Simulation summary

HSE06 hybrid DFT run on tetragonal Ti4IrRh (space group P4/mmm) finished: average volume per atom = 15.1 A^3/atom